## amorphous In73Si21Ga6 oxide
r²SCAN with HSE06's shift results
remark: a learned potential made the glass
n(633 nm): 1.954

## a-In–Ge–Sn–O (23.9 at.% In, 6.7 at.% Ge, 6.7 at.% Sn and 62.7 at.% O)
r²SCAN with HSE06's shift results
remark: a learned potential made the glass
n(633 nm): 2.052

## a-SiCOH (atomic ratio Si:C:O:H = 38:36:6:20, 2.075 g/cc)
r²SCAN with HSE06's shift results
remark: a learned potential made the glass; this method failed a lab check: refractive index
n(633 nm): 2.241

## a-In–Sn–Zn–O (24.4 at.% In, 10.4 at.% Sn, 3.9 at.% Zn and 61.3 at.% O)
r²SCAN with HSE06's shift results
remark: a learned potential made the glass
n(633 nm): 2.122